With r2SCAN+rVV10, we obtain for tetragonal Na₂CdSiSe₄ (I4̄2m) an energy of formation of -0.92 eV per atom.
Calculations on tetragonal Ru₃CuAl₄ (P4/mmm) with rMS-RPBEl (remark: doubtful: it includes the strain energy of another functional's geometry) yield an energy of formation of -0.65 eV per atom.